Calculations on the gas-phase reaction HfCp2Cl2 + Si(NH2)4 → Hf(NH2)Cp2Cl + SiCl(NH2)3 (second reactant: a molecular model of an amino group; surface modeled: silicon nitride) with ωB97X-D3(BJ) yield a Hf–N internuclear separation for the new bond in the first-listed product of 2.05 Å, a Mayer's bond order for the new hafnium-nitrogen bond in the first-listed product of 1.17, a first product's Hirshfeld charge on hafnium of 0.53 e, a length of the newly formed Si–Cl bond in the second product of 2.07 Å, a Mayer bond order of the new Si-Cl bond in the second product of 1.10 and a Hirshfeld charge of the silicon atom in the second product of 0.44 e.
With ωB97X-D3(BJ), we obtain for the transition state of the gas-phase protolysis Hf(N(CH3)2)3Cp + N2H4 → Hf(N(CH3)2)2(NH2NH)Cp + HN(CH3)2 (singlet path) a r_Hf–N (breaking bond) of 2.36 Å, a Mayer bond order for the Hf-N bond being cleaved of 0.51, a r_H–N (breaking bond) of 1.18 Å, a Mayer bond order for the H-N bond being cleaved of 0.59, a bond-forming Hf···N distance of 2.34 Å and a Mayer bond order (MBO) of the Hf–N bond being formed of 0.90.
With ωB97X-D3(BJ), we obtain for the gas-phase reaction Hf(N(CH3)2)3Cp + cyclo[NHSiH2NHSiH2] → Hf(NHSiH2NHSiH2N(CH3)2)(N(CH3)2)2Cp (second reactant: a molecular model of a silazane ring of two Si; surface modeled: silicon nitride) a bond length r(Hf–N) (reactant 1, reacting bond) of 2.05 Å, a Mayer's bond order for the reacting hafnium-nitrogen bond in the first-listed reactant of 1.04 and an atomic charge of Hf in the first reactant from Hirshfeld population analysis of 0.63 e.